Simulation summary

[HSE] a-HfO2/a-SiO2 stack, added Ti atom (bonded to 5 O at 2.02 to 2.32 Å and 1 Si at 2.67 Å; at the interface) at Ti on Hf's site (charge -3; spin moment 1 μB; at the interface) in a stack (remark: one small model of the interface; includes a wider rearrangement of the stack; atoms move off their sites): IAO atomic charge of titanium in the electronic ground state = 1.29 e